Calculated properties

At the rev-vdW-DF2 level, atomic O adsorbed on Ru/Si-terminated CsCl-type RuSi(110) precovered with 10.3 O per nm² (0.97 nm² cell) (remark: the surface itself rearranges; the layer rearranges into a lower form than its reference; may include a further rebuilding of the surface) shows a shortest bond from adsorbate O to surface Si of 1.70 Å.

At the rev-vdW-DF2 level, atomic O adsorbed on Si-terminated Mo3Si(110) precovered with 11.1 C per nm² (1.35 nm² cell) (remark: the surface itself rearranges; the layer rearranges into a lower form than its reference; may include a further rebuilding of the surface) shows a shortest bond from adsorbate O to surface Si of 1.66 Å and a shortest bond from adsorbate O to surface Mo of 2.12 Å.

According to rev-vdW-DF2, WOF₄ on Si-terminated tetragonal WSi₂(112) with 3.2 N(CH₃)₂ nm⁻² preadsorbed (slab cell with a surface area of 1.24 nm²) has a shortest bond from adsorbate O to surface Si of 1.81 Å, a longest W-F bond length within the adsorbate of 1.91 Å and a W-O bond length within the adsorbate of 1.78 Å.

At the rev-vdW-DF2 level, Ru(acac)3(ads) on Ru(101̄5) at a precoverage of 5.9 Si nm⁻² (1.69 nm² cell, acac: acetylacetonate) shows a shortest bond from adsorbate O to surface Si of 1.88 Å, a shortest bond from adsorbate C to surface Ru of 2.22 Å, a shortest bond from adsorbate O to surface Ru of 2.00 Å, a longest C-C bond length within the adsorbate of 1.53 Å, a longest Ru-O bond length within the adsorbate of 2.13 Å and a longest C-O bond length within the adsorbate of 1.42 Å.

At the r2SCAN+rVV10 level, the β-Si₃N₄(101̄0) surface bearing 4.5 NH₂ and 4.5 NH per nm², with adsorbed OH (molecular adsorption, coverage 0.76 nm⁻²) (remark: at best metastable, as a reacted form is lower in r2SCAN+rVV10; a bond of the surface opens) shows a shortest bond from adsorbate O to surface Si of 1.64 Å, a shortest hydrogen bond (O-H···N, from the adsorbate's H to the acceptor) of 1.67 Å and a largest change in O-H bond length on adsorption of 0.026 Å.